Be2P2Sr (I4/mmm) was studied in r2SCAN+rVV10, where its net magnetic moment μ equals 0.00 μB per atom.

Co5I2Se4 (P-3m1) was studied in r2SCAN+rVV10, where its net magnetic moment μ equals 0.00 μB per atom.

Ba3Nb4O12 (P4mm) was studied in r²SCAN, where its net magnetic moment μ equals 0.00 μB per atom.

Within r²SCAN, AcLaNiO4 (I4mm) is found to have a net magnetic moment μ of 0.00 μB per atom.

Ba3Ga2N4 (Pnna) was studied in HSE, where its net magnetic moment μ equals 0.00 μB per atom.

Cd3Na8S7 (R3) was studied in r²SCAN, where its net magnetic moment μ equals 0.00 μB per atom.

Within r²SCAN, FeO4P (Pna21) is found to have a net magnetic moment μ of 0.00 μB per atom.

Be3Co4Si (I4/mmm) was studied in r²SCAN, where its net magnetic moment μ equals 0.00 μB per atom.

AuBrSe (P21/c) was studied in r2SCAN+D4, where its net magnetic moment μ equals 0.00 μB per atom.

Within GGA-PBE, LiLaTe2 (Fm-3m) is found to have a net magnetic moment μ of 0.00 μB per atom.

LaLi2N3V (C2/m) was studied in r2SCAN+rVV10, where its net magnetic moment μ equals 0.00 μB per atom.

Ba2NO3V (Pnma) was studied in r²SCAN, where its net magnetic moment μ equals 0.00 μB per atom.

Cd3Tb (Cmcm) was studied in GGA-PBE (remark: 4f moments left out), where its net magnetic moment μ equals 0.00 μB per atom.

CdCu2HfSe4 (I-42m) was studied in r²SCAN, where its net magnetic moment μ equals 0.00 μB per atom.

Cs2Li2FeO4 (C2/m) was studied in r²SCAN, where its net magnetic moment μ equals 0.00 μB per atom.

MnP2 (C2/m) was studied in r²SCAN, where its net magnetic moment μ equals 0.00 μB per atom.

DyInPt2 (P63/mmc) was studied in GGA-PBE (remark: 4f moments left out), where its net magnetic moment μ equals 0.00 μB per atom.

CsCl-type CaO was studied in r2SCAN0, where its net magnetic moment μ equals 0.00 μB per atom.

GeHfSe (P4/nmm) was studied in r²SCAN, where its net magnetic moment μ equals 0.00 μB per atom.

Within GGA-PBE, B2Co2O5 (P-1) is found to have a net magnetic moment μ of 0.00 μB per atom.

F12K4Mn3 (P2/m) was studied in r2SCAN+U (remark: the magnetic order is undecided), where its net magnetic moment μ equals 0.00 μB per atom.

C2I (Pmma) was studied in r²SCAN, where its net magnetic moment μ equals 0.00 μB per atom.

HfTaW4 (F-43m) was studied in r²SCAN, where its net magnetic moment μ equals 0.00 μB per atom.

Within r²SCAN, KGd2Cl4F3 (Cmmm) is found to have a net magnetic moment μ of 1.40 μB per atom.